DFT results

HISS run on alpha-PbO2-type germanium(IV) oxide (Pbcn) finished: average electron effective mass = 0.29 mₑ
r2SCAN run on barium metaniobate (BaNb₂O₆) (C2/m) finished: average electron effective mass = 1.10 mₑ
r2SCAN run on Cs5CuSb2 (R-3m) (remark: doubtful) finished: average electron effective mass = 0.23 mₑ
r2SCAN run on CaGa₂SnO₆ (R3̄) finished: average electron effective mass = 0.36 mₑ
PBEsol run on Ba₃SiGe₂O₉ (R3̄m) finished: average electron effective mass = 0.33 mₑ
LDA run on Rb₂ScAlF₄Cl₄ (I4/mmm) (remark: doubtful) finished: average electron effective mass = 7.32 mₑ
HSE06+D3 run on MgAl₂Se₄ (R3̄m), free-standing 2D crystal, 2-layer finished: average electron effective mass = 0.17 mₑ
PBEsol run on BeCN₂ (I4̄m2) finished: average electron effective mass = 0.75 mₑ
HSE06+D3 run on YSiTe₃ (P3̄1m), free-standing 2D crystal, 1-layer slab finished: average electron effective mass = 0.35 mₑ
r²SCAN+D3(BJ) run on InGaSTe (R3m), sheet, 1 layer finished: average electron effective mass = 0.20 mₑ
MGGAC run on Ag₂HgSI₂ (Cmc2₁) finished: average electron effective mass = 0.30 mₑ
r2SCAN run on Ba₄SnS₅ (I4/m) (remark: doubtful) finished: average electron effective mass = 0.30 mₑ
rVV10 run on HfSnPtSe₆ (R3) (remark: doubtful: the gap is so narrow that the bands may be inverted) finished: average electron effective mass = 1.13 mₑ
r²SCAN+D3(BJ) run on BeCd4SSe4 (R3m) finished: average electron effective mass = 0.13 mₑ
r2SCAN run on Zn2SiF8 (C2/m) finished: average electron effective mass = 0.52 mₑ
PBEsol run on Cu₃Sc₃SiSe₈ (P4̄) finished: average electron effective mass = 0.50 mₑ
PBEsol run on Sn₂Ge₆Se₆TeS (Imm2) finished: average electron effective mass = 0.27 mₑ
PBEsol run on ordered Ta₀.₅Nb₀.₅N (Imm2) finished: average electron effective mass = 0.45 mₑ
PBEsol run on cesium dibromoiodate(I) (CsIBr₂) (R3̄m) finished: average electron effective mass = 0.70 mₑ
GAM run on Sr₅Ta₂Sb₂O₁₅ (P3m1) (remark: doubtful) finished: average electron effective mass = 0.68 mₑ
PBEsol run on Mg2HgZn2Se5 (R3m) finished: average electron effective mass = 0.09 mₑ
r²SCAN+SOC run on HgZn₂S₃ (R3m) finished: average electron effective mass = 0.14 mₑ
SCAN+rVV10 run on Hf₄Te₃SeH₄I₄ (R3m) finished: average electron effective mass = 0.54 mₑ
PBEsol run on MgCd3S3Se (Cm) finished: average electron effective mass = 0.14 mₑ